Calculated properties

With DFT-r2SCAN, we obtain for a hexagonal TiAs(10-10) slab (P6_3/mmc) a surface energy of 1.16 J m-2.
With r2SCAN+rVV10, we obtain for a cubic Ca3Ir4Ge4(1 0 0) slab (I-43m) a surface energy of 1.67 J m-2.